Simulation summary

beta-tin elemental silicon (I41/amd), +2.4% uniaxial strain along [110], other dimensions held; GGA-PBE; density of states within about 0.2 eV of the Fermi energy: 0.360 states/eV per atom; ⟨vF⟩: 12.63 10⁵ m/s; E(ε) − E(0): 6.027 meV/atom; uniaxial stress (+ tensile, − compressive): 4.922 GPa
KCrSe2 (R-3m), +1% biaxial strain in the (0001) plane; GGA-PBE; maximum site-projected spin moment: 3.053 μB; E(ε) − E(0): 1.336 meV/atom; mean in-plane stress σ∥ (positive = tensile): 0.934 GPa
rhombohedral RbGeI3 (R3m); r²SCAN; density: 4.128 g/cm3; average distance from each atom to its closest neighbor: 3.009 Å; cell parameter a: 8.335 Å; lattice parameter c: 10.81 Å; mean distance d_avg of the 12 nearest atoms from the Rb site: 4.262 Å
silver lanthanum double tungstate (C2/m); PW91 (remark: doubtful: it includes the strain energy of another functional's geometry); ΔHf: -2.34 eV atom⁻¹